Within DFT-HSE06, Ti replacing Mg in MgAl₂O₄ spinel (space group Fd3̄m, cubic) (atoms exchanged with reservoirs of the pure elements) (remark: a hybrid suits this metal reservoir poorly; not checked against measurements) is found to have a formation energy with Fermi level in mid gap of 0.17 eV, a most stable charge with Fermi level in mid gap of 2 e, a formation energy with Fermi level at valence band top (charge +2) of -7.01 eV, a formation energy with Fermi level at valence band top (charge +1) of -3.42 eV and a formation energy with Fermi level at valence band top (charge 0) of 1.87 eV.

Hf on Si's site in Si2CN4 (space group Aea2) (with the pure elements as reservoirs) was studied in rev-vdW-DF2 with HSE06 band edges (remark: not converged with the cell's size; not checked against measurements), where its formation energy with Fermi level in mid gap equals -0.04 eV and its most stable charge with Fermi level in mid gap equals 0.00 e.